Computed values

We ran RPBE on rescaled PBEsol geometries on adsorbed atomic Cl on the (110) surface of RuAl in Pm-3m (unreconstructed, with the step along [1-11], on the vicinal (5 4 -1) surface with terraces 10.9 Å wide, one Cl per 10.3 Å of step, with Cl at the step, bonded to 1 Al of the step's edge and 1 Ru of the step's edge) (remark: not checked against measurements) and found that its energy relative to the best terrace site, lower of 2 distinct values is -0.41 eV and its E − E<sub>terrace</sub>,min, upper of 2 distinct values is -0.36 eV.